Computed values

Calculations on AlRuO4 (space group I41md, #109) with r²SCAN yield a largest altermagnetic splitting between spin-up and spin-down bands of 0.78 eV, an avg. altermagnetic splitting ΔE_avg of 0.180 eV and an altermagnetic (AM) stabilisation energy ΔE = min(E_non-AM) − min(EAM) of 13.8 meV per magnetic atom.
Calculations on BaSr2Tc3O9 (space group Imma) with HSE06 yield a calculated min. direct gap of 2.77 eV, a density of 6.63 g/cm³ and an energy relative to the most stable decomposition products of 6 meV/atom.
Calculations on Ti2Fe2Ir2GaGe (space group P-4m2, #115) with r²SCAN yield a bulk elastic modulus of 188 GPa.
With HSE06, we obtain for Bi2RuO5 (space group P21/c, #14) a calculated bandgap energy of 1.66 eV.